| Crystal | Space group | System | observed | Theory | Remark | Result |
|---|---|---|---|---|---|---|
| (100) orthorhombic TiPdCu2 surface | Pmmn | slab: large | - | r2SCAN | - | r²SCAN adsorption energy of H -0.83 eV; r²SCAN adsorption energy of N -1.29 eV; r2SCAN adsorption energy of H relative to that of N 0.46 eV |
| Zr5CN4 | R-3m | interstitial H | - | r2SCAN | - | binding energy Eb of one inserted H atom -1.36 eV; volume change on inserting one H atom 2.4 Å3; change in total magnetic moment of the cell on adding one H atom 0.00 μB |
| orthorhombic Ti3SnO8 | Immm | - | - | derived from a search for surface states (r2SCAN) | may differ on a face or cut of like energy | semi-local surface gap normalised to the bulk value, Eg,surf/Eg,bulk 84 % |
| LaAgSi2 | Cmcm | - | - | PBEsol | - | volume per atom 20 Å³/atom |
| rhombohedral Ge3Te4 | R-3m | - | - | optB88-vdW | - | calculated density 6.11 g/cm3; decomposition energy ΔEd (compound minus competing phases) 39 meV atom⁻¹; D(EF) 0.69 per eV per atom |
| SrAg2SnSe4 | I222 | - | - | r2SCAN+rVV10 | - | shear elastic modulus 14 GPa; E-modulus 38 GPa |
| orthorhombic Nb2C | Pnma | - | NbC0.5 (alloy, orthorhombic): band gap 0 eV (a metal, no gap) | LDA | - | theoretical bandgap energy 0.0 eV |
| tetragonal Mg3TiIn8Sn4As16 | I-4m2 | - | - | HSE06 | - | theoretical bandgap energy 0.5 eV |
| orthorhombic Ba3Sr4O7 | Immm | - | - | G0W0 with the Bethe-Salpeter equation (from r2SCAN) | - | theoretical optical energy gap from BSE on top of G0W0 4.00 eV; lowest G₀W₀-BSE excitation energy at Q = 0 4.02 eV; theoretical exciton binding energy included in the optical gap 0.51 eV |
| triclinic PdSb7Te16F48 | P1 | - | - | r2SCAN+rVV10 | the magnetic order is undecided | maximum magnetic moment on an individual atom 0.13 μB; magnetisation μ0M 0.01 T; FM stabilisation energy against the most favourable competing order 3 meV per magnetic atom |
| LaMnCuP2 | I-4m2 | (116) surface | - | r2SCAN | - | surface energy γ 0.9 J/m2 |
| monoclinic LaSe2 | P21/c | point defect V_La⁰ | - | r2SCAN+rVV10 | - | change in total supercell magnetisation on introducing a vacancy 0.00 μB |